Simulation summary

La2IrPdP2O2 (P-4m2) | r2SCAN meta-GGA | 4d orbital population per Pd atom (occupied states) 9.1 | centroid of the occupied Pd 4d PDOS (EF = 0) -4.43 eV | 3p orbital population per P atom (occupied states) 3.6 | centroid of the occupied P 3p PDOS (EF = 0) -4.60 eV | 2p orbital population per O atom (occupied states) 4.7 | centroid of the occupied O 2p PDOS (EF = 0) -4.23 eV
CeCo2GeN (Cmcm) | r2SCAN meta-GGA | 5d orbital population per Ce atom (occupied states) 2.1 | centroid of the occupied Ce 5d PDOS (EF = 0) -3.23 eV | 4f orbital population per Ce atom (occupied states) 1.1 | centroid of the occupied Ce 4f PDOS (EF = 0) -0.88 eV | 3d orbital population per Co atom (occupied states) 7.7 | centroid of the occupied Co 3d PDOS (EF = 0) -2.12 eV
CsLaCdTe3 (Cmcm) | r2SCAN+rVV10 | 5p orbital population per Cs atom (occupied states) 6.0 | cesium 5p band centre (filled states only, valence band top at zero) -8.18 eV | 5d orbital population per La atom (occupied states) 1.9 | 4f orbital population per La atom (occupied states) 0.2 | lanthanum 4f band centre (filled states only, valence band top at zero) -0.77 eV | 4d orbital population per Cd atom (occupied states) 10
triclinic NiAg₂GeS₄ (P1) | r2SCAN meta-GGA | 4d orbital population per Ag atom (occupied states) 9.8 | silver 4d band centre (filled states only, valence band top at zero) -3.49 eV | 3d orbital population per Ni atom (occupied states) 8.5 | nickel 3d band centre (filled states only, valence band top at zero) -2.90 eV | 4s orbital population per Ge atom (occupied states) 1.2 | germanium 4s band centre (filled states only, valence band top at zero) -10.79 eV
rhombohedral ScNa₂RbBr₆ (R3) | r2SCAN+rVV10 | 4p orbital population per Rb atom (occupied states) 6.0 | rubidium 4p band centre (filled states only, valence band top at zero) -8.97 eV | 3d orbital population per Sc atom (occupied states) 1.5 | 4p orbital population per Br atom (occupied states) 5.6 | bromine 4p band centre (filled states only, valence band top at zero) -1.07 eV
Cs2AgPdBr5 (P4/mmm) | r2SCAN+rVV10 | 5p orbital population per Cs atom (occupied states) 6.0 | cesium 5p band centre (filled states only, valence band top at zero) -7.34 eV | 4d orbital population per Ag atom (occupied states) 9.8 | silver 4d band centre (filled states only, valence band top at zero) -2.95 eV | 4d orbital population per Pd atom (occupied states) 9.0 | palladium 4d band centre (filled states only, valence band top at zero) -1.72 eV
MoP4O12 (P-1) | r2SCAN+U | 4d orbital population per Mo atom (occupied states) 3.6 | molybdenum 4d band centre (filled states only, valence band top at zero) -3.89 eV | 3p orbital population per P atom (occupied states) 1.1 | phosphorus 3p band centre (filled states only, valence band top at zero) -6.63 eV | 2p orbital population per O atom (occupied states) 4.9 | oxygen 2p band centre (filled states only, valence band top at zero) -4.01 eV
monoclinic Sn₃Pt₂Sr₂ (C2/m) | r2SCAN meta-GGA | 5d orbital population per Pt atom (occupied states) 9.2 | centroid of the occupied Pt 5d PDOS (EF = 0) -3.45 eV | 5s orbital population per Sn atom (occupied states) 1.6 | centroid of the occupied Sn 5s PDOS (EF = 0) -7.55 eV | 5p orbital population per Sn atom (occupied states) 3.0 | centroid of the occupied Sn 5p PDOS (EF = 0) -3.11 eV
tetragonal Cd₂La₂SbPO₂ (P4mm) | r2SCAN meta-GGA | 5d orbital population per La atom (occupied states) 1.3 | lanthanum 5d band centre (filled states only, valence band top at zero) -4.16 eV | 4f orbital population per La atom (occupied states) 0.2 | lanthanum 4f band centre (filled states only, valence band top at zero) -3.26 eV | 4d orbital population per Cd atom (occupied states) 10 | cadmium 4d band centre (filled states only, valence band top at zero) -9.38 eV
monoclinic Pu₃AgK₄O₁₂ (C2/m) | r2SCAN+U | 3p orbital population per K atom (occupied states) 6.0 | potassium 3p band centre (filled states only, valence band top at zero) -12.28 eV | 4d orbital population per Ag atom (occupied states) 9.8 | silver 4d band centre (filled states only, valence band top at zero) -1.74 eV | 6d orbital population per Pu atom (occupied states) 1.6 | plutonium 6d band centre (filled states only, valence band top at zero) -3.65 eV
rhombohedral PdNi₆Ca₃B₂ (R3̄m) | r2SCAN meta-GGA | 3d orbital population per Ni atom (occupied states) 8.9 | centroid of the occupied Ni 3d PDOS (EF = 0) -2.03 eV | 4d orbital population per Pd atom (occupied states) 9.5 | centroid of the occupied Pd 4d PDOS (EF = 0) -3.26 eV | 2p orbital population per B atom (occupied states) 2.8 | centroid of the occupied B 2p PDOS (EF = 0) -4.32 eV
rhombohedral Ba₃GaB₃O₉ (R3̄) | r2SCAN meta-GGA | 5p orbital population per Ba atom (occupied states) 5.9 | barium 5p band centre (filled states only, valence band top at zero) -10.50 eV | 4s orbital population per Ga atom (occupied states) 0.5 | gallium 4s band centre (filled states only, valence band top at zero) -6.48 eV | 4p orbital population per Ga atom (occupied states) 0.8 | gallium 4p band centre (filled states only, valence band top at zero) -4.57 eV
orthorhombic GaCo₂La₂ (Immm) | r2SCAN meta-GGA | 5d orbital population per La atom (occupied states) 2.3 | centroid of the occupied La 5d PDOS (EF = 0) -1.95 eV | 4f orbital population per La atom (occupied states) 0.2 | centroid of the occupied La 4f PDOS (EF = 0) -1.30 eV | 3d orbital population per Co atom (occupied states) 7.9 | centroid of the occupied Co 3d PDOS (EF = 0) -1.68 eV
tetragonal Rh₂Eu₃B₂N₃ (I4/mmm) | r2SCAN meta-GGA | 2p orbital population per B atom (occupied states) 2.0 | centroid of the occupied B 2p PDOS (EF = 0) -4.45 eV | 2p orbital population per N atom (occupied states) 4.0 | centroid of the occupied N 2p PDOS (EF = 0) -2.84 eV
tetragonal IrNb₅Ta₂ (I4/mmm) | r2SCAN meta-GGA | 5d orbital population per Ta atom (occupied states) 4.0 | centroid of the occupied Ta 5d PDOS (EF = 0) -1.81 eV | 4d orbital population per Nb atom (occupied states) 4.3 | centroid of the occupied Nb 4d PDOS (EF = 0) -2.03 eV | 5d orbital population per Ir atom (occupied states) 7.8 | centroid of the occupied Ir 5d PDOS (EF = 0) -3.56 eV
orthorhombic AgCs₄I₃ (Cmmm) | r2SCAN+rVV10 | 5p orbital population per Cs atom (occupied states) 6.0 | cesium 5p band centre (filled states only, valence band top at zero) -8.66 eV | 4d orbital population per Ag atom (occupied states) 10 | silver 4d band centre (filled states only, valence band top at zero) -2.74 eV | 5p orbital population per I atom (occupied states) 5.8 | iodine 5p band centre (filled states only, valence band top at zero) -2.16 eV
triclinic C₁₀H₁₆BrN₂O₂S₄Sb (P1̄) | r2SCAN+rVV10 | 2p orbital population per N atom (occupied states) 3.2 | nitrogen 2p band centre (filled states only, valence band top at zero) -5.66 eV | 1s orbital population per H atom (occupied states) 0.7 | hydrogen 1s band centre (filled states only, valence band top at zero) -5.54 eV | 5s orbital population per Sb atom (occupied states) 1.9 | antimony 5s band centre (filled states only, valence band top at zero) -7.45 eV
SrAgCl4 (Pmmn) | r2SCAN+rVV10 | 4d orbital population per Ag atom (occupied states) 9.5 | centroid of the occupied Ag 4d PDOS (EF = 0) -3.31 eV | 3p orbital population per Cl atom (occupied states) 5.6 | centroid of the occupied Cl 3p PDOS (EF = 0) -2.04 eV
triclinic BiGd₃O₇ (P1̄) | r2SCAN meta-GGA | 6p orbital population per Bi atom (occupied states) 1.1 | bismuth 6p band centre (filled states only, valence band top at zero) -4.15 eV | 2p orbital population per O atom (occupied states) 4.9 | oxygen 2p band centre (filled states only, valence band top at zero) -1.93 eV
trigonal AgYBaF₆ (P3̄1c) | r2SCAN meta-GGA | 4d orbital population per Ag atom (occupied states) 10 | silver 4d band centre (filled states only, valence band top at zero) -0.61 eV | 5p orbital population per Ba atom (occupied states) 5.9 | barium 5p band centre (filled states only, valence band top at zero) -10.61 eV | 4d orbital population per Y atom (occupied states) 1.0 | yttrium 4d band centre (filled states only, valence band top at zero) -4.01 eV
monoclinic La₃NSe₂ (C2/c) | r2SCAN+rVV10 | 5d orbital population per La atom (occupied states) 1.8 | centroid of the occupied La 5d PDOS (EF = 0) -2.84 eV | 4f orbital population per La atom (occupied states) 0.2 | centroid of the occupied La 4f PDOS (EF = 0) -2.50 eV | 2p orbital population per N atom (occupied states) 4.0 | centroid of the occupied N 2p PDOS (EF = 0) -2.82 eV
triclinic C₁₈H₁₄ClN₃ (P1̄) | r2SCAN+rVV10 | 2p orbital population per C atom (occupied states) 2.7 | carbon 2p band centre (filled states only, valence band top at zero) -5.70 eV | 1s orbital population per H atom (occupied states) 0.6 | hydrogen 1s band centre (filled states only, valence band top at zero) -6.86 eV | 2p orbital population per N atom (occupied states) 3.3 | nitrogen 2p band centre (filled states only, valence band top at zero) -5.89 eV
tetragonal InAg₄Cu (P4/mmm) | r2SCAN meta-GGA | 5p orbital population per In atom (occupied states) 2.4 | centroid of the occupied In 5p PDOS (EF = 0) -3.62 eV
cubic PtSbS (P2₁3) | r2SCAN meta-GGA | 3p orbital population per S atom (occupied states) 4.6 | centroid of the occupied S 3p PDOS (EF = 0) -4.68 eV
tetragonal Au₃Pd₁₂Mn (P4/mmm) | r2SCAN meta-GGA | 3d orbital population per Mn atom (occupied states) 5.4 | centroid of the occupied Mn 3d PDOS (EF = 0) -2.83 eV | 4d orbital population per Pd atom (occupied states) 9.3 | centroid of the occupied Pd 4d PDOS (EF = 0) -2.39 eV | 5d orbital population per Au atom (occupied states) 9.7 | centroid of the occupied Au 5d PDOS (EF = 0) -4.01 eV
Fe2Mo3O8 (Cmc21) | r2SCAN+U | 3d orbital population per Fe atom (occupied states) 6.2 | iron 3d band centre (filled states only, valence band top at zero) -3.46 eV | 4d orbital population per Mo atom (occupied states) 3.9 | molybdenum 4d band centre (filled states only, valence band top at zero) -4.15 eV | 2p orbital population per O atom (occupied states) 4.9 | oxygen 2p band centre (filled states only, valence band top at zero) -4.63 eV
(NH4)3P3O6N3H3·H2O (P21) | r2SCAN+rVV10 | 1s orbital population per H atom (occupied states) 0.4 | hydrogen 1s band centre (filled states only, valence band top at zero) -7.15 eV
NiPtAu (I4mm) | r2SCAN meta-GGA | 3d orbital population per Ni atom (occupied states) 8.7 | centroid of the occupied Ni 3d PDOS (EF = 0) -2.03 eV | 5d orbital population per Pt atom (occupied states) 9.1 | centroid of the occupied Pt 5d PDOS (EF = 0) -3.28 eV | 5d orbital population per Au atom (occupied states) 9.7 | centroid of the occupied Au 5d PDOS (EF = 0) -4.62 eV
La2CoPtO6 (P21/c) | r2SCAN+U | 5d orbital population per La atom (occupied states) 1.1 | lanthanum 5d band centre (filled states only, valence band top at zero) -3.56 eV | 4f orbital population per La atom (occupied states) 0.2 | lanthanum 4f band centre (filled states only, valence band top at zero) -2.49 eV | 3d orbital population per Co atom (occupied states) 7.1 | cobalt 3d band centre (filled states only, valence band top at zero) -2.95 eV
tetragonal AuTi (P4/mmm) | r2SCAN meta-GGA | 3d orbital population per Ti atom (occupied states) 2.9 | centroid of the occupied Ti 3d PDOS (EF = 0) -1.70 eV | 5d orbital population per Au atom (occupied states) 9.6 | centroid of the occupied Au 5d PDOS (EF = 0) -5.25 eV
Sr2Ni4SnAs3 (P-4m2) | r2SCAN meta-GGA | 4s orbital population per As atom (occupied states) 1.7 | centroid of the occupied As 4s PDOS (EF = 0) -11.58 eV | 4p orbital population per As atom (occupied states) 4.1 | centroid of the occupied As 4p PDOS (EF = 0) -3.82 eV
rhombohedral Fe₁₂Ge₃As₂ (R32) | r2SCAN meta-GGA | 3d orbital population per Fe atom (occupied states) 6.7 | centroid of the occupied Fe 3d PDOS (EF = 0) -2.98 eV | 4s orbital population per Ge atom (occupied states) 1.5 | centroid of the occupied Ge 4s PDOS (EF = 0) -9.89 eV | 4p orbital population per Ge atom (occupied states) 3.4 | centroid of the occupied Ge 4p PDOS (EF = 0) -4.41 eV